First-principles data

| formula | system | method | remark | result |
|---|---|---|---|---|
| bare h-La₂O₃(0001) | surface O atom (bonded to O and 3 La; 1.4 Å below the adsorbate-free surface's top heavy atom) beside reacted SF6 (split into F4S (on La) and 2 × F (on La)), adsorbate coverage of 0.83 per nm² | HSE06 ΔSCF on r2SCAN+rVV10 geometries | its lab check passed, but had no case like this; the substrate's O line converged slowly; other products may be lower; a little less sure, as it converged slowly | ΔBE(O 1s) vs. the substrate peak 3.17 eV |
| layered hexagonal phase of GaN with an indium cation fraction of 8.33%, constrained to stay flat | pinned to the wurtzite polymorph's (0001) surface mesh, biaxial in-plane strain of 0%, cation disorder from a single Ga₄₄In₄N₄₈ SQS | PBEsol | not checked against measurements | film energy relative to the wurtzite-type film 542.0 meV per formula unit |
| Hf₀.₅Zr₀.₅O₂:Al,V (9.38 and 9.38 cat%, respectively) in the monoclinic P21/c phase | stress-free, Hf₁₃Zr₁₃Al₃V₃O₆₄ SQS supercell, one configuration | r²SCAN | not checked against measurements | mean high-frequency relative permittivity 4.84 |
| diamond (Fd-3m structure) in which tin substitutes for 0.781% of the carbon atoms (1.4×10²¹ impurities per cubic centimeter) | periodic neutral impurities, r2SCAN lattice of the undoped host, spin-orbit coupling neglected | r²SCAN | not checked against measurements | rms electron–defect scattering matrix element of the dopant multiplied by supercell volume Ω, for q = 0.88 Å⁻¹ at 0.00 eV from the conduction band edge 12 eV Å³ |